Calculated properties

We ran DFT (LDA) on a tetragonal RuIr(1 1 0) slab (I41/amd) (slab thickness = 9.4 Å) and found that its work function is 4.85 eV.